compound & symmetry & case & method & remark & result \\
\hline
Zn₃Be₃Se₅Te & P3m1, trigonal & - & DFT-LDA & doubtful: it includes the strain energy of another functional's geometry & formation energy -0.62 eV atom⁻¹ \\
YClBr₂ & C2/m, monoclinic & biaxial ε∥ = +1.5%, (001) plane & HSE06+D3 & - & V/N 36.2 Å³ per atom \\
Sr₄IrAu & P4/mmm, tetragonal & - & r2SCAN-L & doubtful: it includes the strain energy of another functional's geometry & formation energy -0.41 eV atom⁻¹ \\
Y₂ScInN₄ & Cmmm, orthorhombic & pressure: 2 GPa & vdW-DF & - & V/N 13.9 Å³ per atom \\
Li₂Tl₂STe₃ & C2, monoclinic & - & GGA-PBEsol & - & compression modulus 27 GPa \\
BAl3P3Sb & P3m1 & - & MACE-MPA-0 (machine-learned potential) & without LO-TO splitting & top zone-centre optical mode 532 1/cm \\
CoAl2Cu & P4/mmm & - & HSE & - & computed band gap Eg 0.00 eV \\
RbLiGeF₆ & P312, trigonal & - & PET-MAD-S 1.6 (machine-learned potential) & without LO-TO splitting & top zone-centre optical mode 605 1/cm \\
NaAlSe2 & C2/c & - & HSE & - & V/N 25.6 Å³ per atom \\
CsNaPH & P3m1, trigonal & pressure: 2 GPa & SG4 & without LO-TO splitting & top zone-centre optical mode 2168 1/cm \\
ordered CdS₀.₂₅Se₀.₇₅ & Pmn2₁, orthorhombic & pressure: 3 GPa & HSE & - & V/N 26.7 Å³ per atom \\
TiNbCoSi₂ & I4̄m2, tetragonal & - & GGA-PBEsol & - & lowest zone-centre optic mode frequency (negative when imaginary) 53.20 1/cm \\
CsScTe₂ & P6₃/mmc, hexagonal & - & DD-r2SCANH & - & computed minimum direct energy gap 2.431 eV \\
Cd₂GeTe₄ & I4̄, tetragonal & - & SevenNet-l3i5 (machine-learned potential) & - & lowest zone-centre optic mode frequency (negative when imaginary) 43.52 1/cm \\
InGaSb₂Se₂ & Pm, monoclinic & - & r2SCAN+D3(BJ) & - & mean Ga–neighbor distance (4 nearest neighbors) 2.524 angstrom \\
SrRhSn & P4/nmm, tetragonal & - & HSE & - & lowest zone-centre optic mode frequency (negative when imaginary) 86.72 1/cm \\